{"formula": "Si3CSn2(010) surface", "sg": "Cm, monoclinic", "case": "slab thickness = 3.8 Å", "xc": "r²SCAN", "surface energy γ [J/m2]": 0.8}
{"formula": "Ti3Ta(100) surface", "sg": "Imm2, orthorhombic", "case": "slab thickness = 5.6 Å", "xc": "PBEsol", "surface energy γ [J/m2]": 2.2}